DFT results

formula; symmetry; system; functional; remark; result
amorphous mixed oxide of indium, gallium and zinc in the atomic proportions 3:1:2; -; "O atom (neighbours Zn at 1.99 Å (which has 4 O), In at 2.10 Å (4 O), In at 2.13 Å (6 O), In at 2.54 Å (7 O); 3.53 Å from the defect) at an O vacancy (charge +1; the missing O was bonded to 3 In and 1 Ga; nearest metals In at 2.0 Å, In at 2.2 Å, In at 2.3 Å, Ga at 2.9 Å and Zn at 3.2 Å)"; LAK on r²SCAN geometries; "a learned potential made the glass; this form is never the stable one in HSE06"; "s-like net spin within the atom's PAW radius 0.005 electrons; p spin population ρ_p inside the atom's PAW sphere 0.076 electrons"
Hf2Si2O5N2 (amorphous); -; reaction Si-N + H2O → Si-OH + H-N of one molecule with one Si-N bond, on average for 3 bonds taken as representative; r²SCAN+rVV10; "barely checked against measurements; a learned potential made the glass; probably about 0.2 eV too low, to judge by coupled cluster on molecules; the search is unsure in glasses with a metal; many such bonds gave no path; at some sites the attacked bond doesn't fully break; includes the molecule's move from another atom, where it may react more easily; at some sites a higher saddle may lie on the way"; activation barrier ΔE‡ referenced to the molecule's most stable precursor state at the bond 2.71 eV
vacuum-separated Hf0.5Zr0.5O2 (111) slab containing 5 cation planes and constructed from the nonpolar orthorhombic structure (space group Pbcn); -; hkl relative to a 4.9 Å × 5.7 Å × 5.2 Å cell, alternating Hf and Zr cation planes, each surface covered with 4 H2O per 48 Å² cell; r²SCAN+rVV10; "not checked against measurements; some molecules are loosely bound and turn easily; sensitive to the arrangement of H"; "absolute value of the vacuum-level discontinuity across the film 0.75 eV; ionization energy shift with respect to the bare film (referenced to the bulk band edge, average of both faces) -0.72 eV"
Si44N62H26 supercell representing amorphous SiN:H with 20 at% H; -; reaction Si-N + HF → Si-F + H-N of one molecule with one Si-N bond, single reaction site chosen for low E_product, 1.86 Å bond, first shell of attacked Si: 4 N, of leaving N: 3 Si, θ at N = 120° and 128° relative to the bond; r²SCAN+rVV10; "this method missed its lab check on reaction energies; the glass is a bond-switching model"; product-state energy with the free molecule plus empty glass as the zero of energy (negative = more stable) -1.98 eV
gas-phase dissociative ionization e⁻ + GeH2(iBu) → GeH2 + iBu⁺ (rearranged) + 2 e⁻; -; -; r²SCAN-D4//ωB97X-D3(BJ); not checked against measurements; thermodynamic energy threshold E_thr at 0 K 8.55 eV
SiO2(101) surface (α-cristobalite) bearing 4.9 OH/nm² as single silanols; -; "reaction O-SiMe2(NMe2)* + H → O-SiMe(NMe2)* + CH4 (ligand's removal by a hydrogen atom; following O-H* + SiMe2(NMe2)2 → O-SiMe2(NMe2)* + HNMe2; the grafted Si is bonded to one O of the surface), surface cell area 1.63 nm²"; r²SCAN+rVV10; -; "Bader net atomic charge on the reacting Si atom, transition state 2.63 e; Bader net atomic charge on the reacting C atom, transition state -0.36 e; Bader net atomic charge on the reacting H atom, transition state -0.09 e"
(100)-cut slab of B1-MgO (Fm-3m) with 8 cationic layers and vacuum on both sides; -; 2×2 cell, with 1 × (O replaced by 2 Cl) on each face per 35 Å² cell; one-shot HSE06 on r²SCAN+rVV10 orbitals and geometries; "not checked against measurements; the k-mesh can miss a band edge"; "average ionization potential of the two surfaces 8.62 eV; mean of the top- and bottom-surface EAs 3.43 eV; calculated electronic band gap (counting any surface states) 5.20 eV"
amorphous Si3N4 with 4.3 NH2 and 4.3 NH per nm², carrying the product of Ru(tmm)(CO)3 → Ru(tmm)(CO)2* + CO; -; reaction Ru(tmm)(CO)2* + H2 → Ru(tmm)(CO)2(H2) (which leaves the surface), 1.16 nm² supercell, gas pressure 10 Pa; transition-state theory on r²SCAN+rVV10; "not checked against measurements; its edge-sharing tetrahedra may be unusually reactive; one patch of a glass that a learned potential made; the slab has a lower form"; "k_B T² d ln k_des/dT for the gaseous product at 250 °C 0.59 eV; log10 A (s⁻¹) for desorption of the gaseous product at 250 °C 17.8; base-10 logarithm of the product desorption rate constant in s⁻¹ at 250 °C 12.2"
gaseous Ge(allyl)Cl3; -; name: (allyl)trichlorogermane; r²SCAN-D4//ωB97X-D3(BJ); not checked against measurements; "vertical IP 9.51 eV; adiabatic ionization energy 9.02 eV; AEA 1.52 eV; VDE (anion) 3.14 eV"
reaction Ru(C6H6)(chd)* → Ru(cyclo[CCHCHCHCHCH])(chd)* + H* on Ru(0001) precovered with 3.8 CO per nm²; -; 1.59 nm² cell, chd: 1,3-cyclohexadiene; RPBE//rev-vdW-DF2; any barrier to entering the layer is left out; transition-state energy referenced to the vapor-phase reactant 0.87 eV
orthorhombic NbOsTe4; Pmn21, #31; r2SCAN-relaxed structure, a < b < c; r²SCAN + Boltzmann transport with a constant mean free path; "not checked against measurements; without dispersion, so weakly bound layers or chains may lie too far apart"; "three-axis average of the transverse orbital MR at a field-mean free path product of 100 T nm 2.5 %; three-axis average of the transverse orbital MR at a field-mean free path product of 1000 T nm 89 %; longitudinal Lorentz-force magnetoresistance Δρ/ρ_0 (three-axis mean, B × mean free path = 100 T nm) 0.59 %; longitudinal Lorentz-force magnetoresistance Δρ/ρ_0 (three-axis mean, B × mean free path = 1000 T nm) 11 %"
Hf(MeCp)2Me(OMe) adsorbed on bare W(110); -; molecular adsorption, coverage 0.67 nm⁻²; rev-vdW-DF2; "partly dissociated, with a bond stretched by over 18%; at best metastable, as a reacted form is lower in r2SCAN+rVV10"; shortest Hf(adsorbate)-W(surface) bond length 3.10 angstrom
an isolated pair of neutral Cl and Bi atoms; -; lowest electronic state found, head-on collision, by centre-of-mass energy; scalar-relativistic MP2; "not checked against measurements; lacks spin-orbit coupling, which matters here"; "distance of closest approach r_0 at E = 1 eV 1.903 angstrom; distance of closest approach r_0 at E = 3 eV 1.826 angstrom; distance of closest approach r_0 at E = 10 eV 1.660 angstrom; distance of closest approach r_0 at E = 30 eV 1.439 angstrom; distance of closest approach r_0 at E = 100 eV 1.144 angstrom"
orthorhombic Ca2Zn3Sn6; Cmcm, #63; r2SCAN-relaxed structure, c < a < b; PBEsol + Boltzmann transport with a constant relaxation time; "the same calculation in r2SCAN missed its lab check on Hall coefficients for a constant mean free path; the mean Hall coefficient's sign depends on the scattering that is assumed"; "initial slope dρ_H/dB of the ordinary Hall resistivity for B ∥ a at 295 K (negative if electron-like) 13.5 ×10⁻¹⁰ m³/C; ordinary low-field Hall coefficient R_H for B ∥ b at 295 K (negative for electrons) -2.41 ×10⁻¹⁰ m³/C; ordinary weak-field Hall coefficient at 295 K with the field along the c axis (negative for electron-like carriers) 10.4 ×10⁻¹⁰ m³/C; directional mean of the ordinary Hall coefficient for ω_cτ ≪ 1 at 295 K (R_H < 0 for electrons) 7.15 ×10⁻¹⁰ m³/C"
wurtzite AlN; P63mc; Ga on Al's site next to interstitial H, charge +1, atom: Al with 4 N at 1.83 to 2.09 Å and 3 Al at 2.58 to 2.59 Å, 2.0 Å from the defect; r2SCAN; -; "net Bader charge on Al in the ground state 2.40 e; Δq_Bader(Al) relative to the pristine bulk -0.01 e"
amorphous Si2N2O with surface coverages of 1.7 nm⁻² for NH2, 3.4 nm⁻² for OH and 3.4 nm⁻² for NH; -; reaction N-H* + SnCl4 → N-SnCl3* + HCl, 1.18 nm² supercell, gas pressure 10 Pa; transition-state theory on rev-vdW-DF2//r²SCAN+rVV10; "this method missed its lab check on sticking probabilities; a higher saddle may lie on the way; an upper limit; its edge-sharing tetrahedra may be unusually reactive; one patch of a glass that a learned potential made; the slab has a lower form"; "lg(r_net / s⁻¹) per site, competing pathways excluded, T = 150 °C 0.8; lg(r_net / s⁻¹) per site, competing pathways excluded, T = 250 °C 0.9; lg(r_net / s⁻¹) per site, competing pathways excluded, T = 350 °C 0.7; lg(r_net / s⁻¹) per site, competing pathways excluded, T = 450 °C 0.5"
antipolar o-HfO2 (100) film (Pbca, freestanding, 12 cation layers thick); -; hkl relative to a 10.0 Å × 5.2 Å × 5.0 Å cell, unpassivated; one-shot HSE06 on r²SCAN+rVV10 orbitals and geometries; not checked against measurements; "surface energy γ (mean of both faces) 1.96 J/m2; energy above the bulk monoclinic (P21/c) polymorph 324.5 meV per cation; parent bulk phase energy with the monoclinic (P21/c) bulk set to zero 56.9 meV per cation"
NH3 on GaN(0001) terminated by a 3:1 mix of OH and H2O on the top Ga atoms; -; coverage 0.95 per nm², reacted: NH4 (with H from the surface, unbound); RPBE-D3//r²SCAN+rVV10; "not checked against measurements; the slab has an unscreened polarization field; the surface is metastable, as it has a lower form; other products may be lower"; reactive adsorption energy relative to the gas-phase molecule (negative = exothermic) -0.85 eV
O vacancy in amorphous In–Ga–Zn–O with a cation ratio In:Ga:Zn of 2:1:3; -; independent structural model 2 with 162 atoms; r2SCAN; "a learned potential made the glass; not checked against measurements; corrected for the glass's own relaxation"; long-range diffusion barrier relative to the most stable site, q = +2 0.85 eV
the reaction MoOCl4(g) + 5 SiH3N(CH3)2(g) → MoSi2(s) + 5 CH3NCH2(g) + 2 SiCl2(g) + SiO(g) + 10 H2(g); -; -; rev-vdW-DF2; this method missed its lab check, putting depositions too far uphill; "ΔE_rxn (electronic) 7.32 eV; reaction free energy at 200 °C with each gas at 1 bar -1.32 eV; reaction free energy at 300 °C with each gas at 1 bar -2.84 eV; reaction free energy at 400 °C with each gas at 1 bar -4.38 eV"
gas-phase dissociative ionization e⁻ + BMe2(NHtBu) → BMe2⁺ + NHtBu + 2 e⁻; -; -; ωB97M-V//ωB97X-D3(BJ); not checked against measurements; thermodynamic energy threshold E_thr at 0 K 11.43 eV
amorphous mixed oxide of indium, gallium and zinc in the atomic proportions 1:1:2; -; "Ga atom (with a share of the trapped electrons; neighbours O at 1.83, 1.92 and 1.92 Å; nearest metal Zn at 2.57 Å; 4.31 Å from the defect) at interstitial H (charge -1; as a hydroxyl; nearest metals Zn at 2.4 Å, Zn at 2.5 Å, In at 2.7 Å, Zn at 2.8 Å and Zn at 3.3 Å)"; HSE06 ΔSCF on r²SCAN geometries; "not checked against measurements; a learned potential made the glass; metals trap two of the electrons, and in HSE06 such forms are almost never as stable as charge +1; includes a lasting rearrangement of the glass; without the cell's charged background, about 0.2 eV higher per unit of positive charge"; Ga 2p XPS binding energy shift vs. the mean over Ga atoms in the defect-free film -0.53 eV
Be-doped wurtzite GaN with 6.25% cation substitution and compensating N vacancies on 2.08% of N sites; -; fully relaxed, single Ga45Be3N47 SQS; LDA; not checked against measurements; piezoelectrically stiffened longitudinal sound velocity along the c axis 8.07 km/s
third intermediate in the aqueous oxidation of the Ge-Si bond of GeH2(SiH3)-SiH3 (a cluster model of SiGe) by H2O2 with F⁻; -; "3 further explicit waters, etchant at 1 mol/L, its parts already together, multistep oxidation; at this point: with the bond broken and nothing in its place"; ωB97M-V/SMD//B3LYP-D4; -; "charge of the central Ge in Knizia's intrinsic atomic orbital scheme -0.45 e; IAO atomic charge on the departing Si atom 1.06 e"
zinc-blende GaP; F-43m; W on Ga's site, in its lowest form at each charge; r2SCAN; not checked against measurements; one third of the trace of the isotropic elastic dipole tensor, Tr(P)/3, in the +1 charge state with the Fermi energy at the valence-band edge (positive if the defect expands the lattice) 2.6 eV
gas-phase dissociation Ir(EtCp)(CO)2⁺ → Ir(CO)2⁺ + EtCp; -; -; ωB97M-V//ωB97X-D3(BJ); "not checked against measurements; a ground state's spin is unsure"; fragmentation energy at 0 K 5.38 eV
the gas-phase dissociative electron attachment e⁻ + nPrCHO → nPr⁻ + HCO; -; parent molecule: butanal; CCSD(T)//ωB97X-D3(BJ); not checked against measurements; thermodynamic energy threshold E_thr at 0 K 3.55 eV
amorphous InGaZnO4 quenched at 3 K/ps; -; "O atom (bonded to 1 In, 1 Ga and 1 Zn; 2.92 Å from the defect) at interstitial H (charge -1; as H on metal; nearest metals In at 1.7 Å, Zn at 2.5 Å, Ga at 2.7 Å, Ga at 2.7 Å and Ga at 3.6 Å)"; HSE06 on r²SCAN geometries; "such values missed their lab check; a learned potential made the glass; usually not the lowest form at this charge; includes a lasting rearrangement of the glass"; ¹⁷O quadrupole coupling constant (C_Q) 5.81 MHz
gas-phase dissociation InH3(OMe2) → InH3 + Me2O; -; -; ωB97M-V//ωB97X-D3(BJ); not checked against measurements; energy required to break the bond at T = 0 K 0.57 eV
an extra K atom in amorphous TiSi2O6; -; Fermi level at mid-gap; r2SCAN; "not checked against measurements; a learned potential made the glass"; thermodynamically stable charge state 1 e
electron-induced ion-pair dissociation of gaseous W(CO)2(N2) into N2⁺ and W(CO)2⁻; -; -; CCSD(T)//ωB97X-D3(BJ); "not checked against measurements; some of this molecule's thresholds have a large triples correction"; thermodynamic energy threshold E_thr at 0 K 15.08 eV
Al3Zr; I4/mmm; Ti on Zr's site, D023 structure; r2SCAN; not checked against measurements; "formation energy relative to the most stable Ti site in the extreme Al-rich limit, where a native defect has zero formation energy 0.00 eV; formation energy relative to the most stable Ti site in the extreme Zr-rich limit, where a native defect has zero formation energy 0.76 eV; formation energy above that of the most favorable Ti site, for chemical potentials at the middle of their allowed range 0.00 eV"